Computed values

We ran SOGGA on the (001) surface of Mg5In2Sn2 in C2/m (6.2 Å film) (remark: doubtful: it includes the strain energy of another functional's geometry) and found that its surface formation energy is 0.71 J/m^2.
We ran PBEsol+SOC on the (001) face of Ti₄VN₄ in No. 87 (6.3 Å slab) (remark: doubtful: it includes the strain energy of another functional's geometry) and found that its surface formation energy is 1.73 J/m^2.
When the (10-10) surface of Sc3RuCo2Sn3 in P-62m (19.2 Å film) is calculated with GGA-PBEsol, the surface formation energy is 1.65 J/m^2.
When the (110) face of Pt₄AuCu in No. 123 (7.8 Å slab) is calculated with HSE (remark: doubtful: it includes the strain energy of another functional's geometry), the surface formation energy is 1.76 J/m^2.
When the (110) surface of Y2NiF8 in C2/m (16.5 Å film) is calculated with r2SCAN+rVV10, the surface formation energy is 1.26 J/m^2.
When the (110) face of MgRuCoSi in No. 216 (10.3 Å slab) is calculated with HISS (remark: doubtful: it includes the strain energy of another functional's geometry), the surface formation energy is 2.16 J/m^2.
When the (010) face of CoNiCu₄ in No. 8 (4.9 Å slab) is calculated with GGA-PBEsol, the surface formation energy is 2.15 J/m^2.
We ran r²SCAN on the (101̄0) face of Mg₃NiIn₃Ge₂ in No. 189 (6.3 Å slab) and found that its surface formation energy is 0.71 J/m^2.
When the (100) face of Ti₂Ta₂Zn in No. 69 (5.2 Å slab) is calculated with GGA-PBEsol, the surface formation energy is 2.22 J/m^2.
We ran LDA on the (100) face of ScFe₄P₂ in No. 136 (10.2 Å slab) (remark: doubtful: it includes the strain energy of another functional's geometry) and found that its surface formation energy is 3.05 J/m^2.
We ran MACE-MPA-0 (machine-learned potential) on the (100) surface of MgLa2SiO6 in I4/m (5.4 Å film) and found that its surface formation energy is 0.90 J/m^2.
When the (112̄0) face of LaAg₂Zn in No. 166 (11.4 Å slab) is calculated with GGA-PBEsol, the surface formation energy is 1.05 J/m^2.
When the (010) face of TiAg₂Cu₃Al₄ in No. 8 (4.1 Å slab) is calculated with HSE (remark: doubtful: it includes the strain energy of another functional's geometry), the surface formation energy is 1.08 J/m^2.
When the (112̄0) face of CaAuSb in No. 186 (9.3 Å slab) is calculated with HSE (remark: doubtful: it includes the strain energy of another functional's geometry), the surface formation energy is 0.74 J/m^2.
We ran r2SCAN+rVV10 on the (101) face of PtGaSi in No. 129 (10.1 Å slab) (remark: doubtful: it includes the strain energy of another functional's geometry) and found that its surface formation energy is 1.22 J/m^2.
We ran HSEsol on the (101̄0) face of Ca₂MgAg₃ in No. 164 (4.3 Å slab) (remark: doubtful: it includes the strain energy of another functional's geometry) and found that its surface formation energy is 0.78 J/m^2.